Computed values

* ordered Mo0.5W0.5FePt2 in P4/mmm, no. 123, 1/1 SL: LDA net magnetization 0.79 μ_B/atom
* Cu3FeS4 in P-43m, no. 215: HSE net magnetization 0.38 μ_B/atom